{"formula": "otherwise H-covered Si(001)-2×1", "case": "band of the symmetric Sn-H stretch of SnH3 bonded to Ge (one mode per cell) at the reacting site after the step SnH4(g) → SnH3* + H* (at the two atoms of one dimer (bare Ge and bare Ge)), 2.4 nm² cell", "xc": "PBEsol", "remark": "the product may have lower forms", "harmonic vibrational wavenumber ν̃ [cm^-1]": 1852}